Calculated properties

With r2SCAN+rVV10, we obtain for Rb2PtSe2 [No. 71] a density of 5.19 g/cm³ and a cohesive energy of 3.51 eV/atom. With r²SCAN, we obtain for CaNb2O4 [No. 57] a density of 5.48 g/cm³, an energy above competing phases of -81 meV/atom and a cohesive energy of 6.69 eV/atom. With r²SCAN, we obtain for ThCoSi [No. 129] a density of 9.26 g/cm³, a cohesive energy of 5.78 eV/atom and a states at Fermi level of 0.507 per eV per atom. With r2SCAN+rVV10, we obtain for CsBrCl2 [No. 62] a density of 3.48 g/cm³, an energy above competing phases of 10 meV/atom and a cohesive energy of 2.55 eV/atom.